First-principles data

Crystal	System	Functional	Density of electronic states g(E) within roughly 0.2 eV on either side of the Fermi level [states/eV per atom]	Fermi-surface average of vF [10⁵ m/s]
hexagonal close-packed lutetium	under 0.5 GPa pressure	LAK	1.514	3.341